tetragonal In3CuSb2Te2 (P-4m2, #115) / r2SCAN+rVV10 / bulk modulus 49 GPa